Formula, Theory, Remark, Result
Co(CH₂CCH₂) on the (0001) surface of cobalt, rev-vdW-DF2, -, shortest Co_ads–Co_surf distance 2.23 Å; closest C(ads)–Co(surf) contact 1.95 Å; longest intra-adsorbate C-H bond length 1.12 Å; Co–C bond length in the adsorbate 1.90 Å; C–C bond distance in the adsorbate 1.46 Å
Co(CO)3(NO) adsorbed on Al/Co-terminated CoAl(110), rev-vdW-DF2, "some starts fell apart, so it may be short-lived", shortest Co_ads–Co_surf distance 2.41 Å; closest Co(ads)–Al(surf) contact 2.60 Å; closest C(ads)–Co(surf) contact 1.82 Å; closest N(ads)–Co(surf) contact 1.84 Å; closest N(ads)–Al(surf) contact 2.00 Å; closest O(ads)–Al(surf) contact 1.98 Å